First-principles data

The (110) surface of Fe8Si [I4/mmm] (10.3 Å film) was studied in HSE06, where its theoretical Eg equals 0.0 eV.